First-principles data

Mg<sub>6</sub>Pt [Cmcm, No. 63], (110)-oriented surface by r2SCAN → electron work function 3.62 eV
Pd<sub>3</sub>Te<sub>4</sub> [C2/m, No. 12], (100)-oriented surface by r²SCAN+rVV10 → electron work function 4.95 eV
In3Se2S2 [R-3m], (0001) surface by r2SCAN → electron work function 5.12 eV
Sc<sub>3</sub>SiN [Cmcm, No. 63], (130)-oriented surface by r2SCAN → electron work function 3.46 eV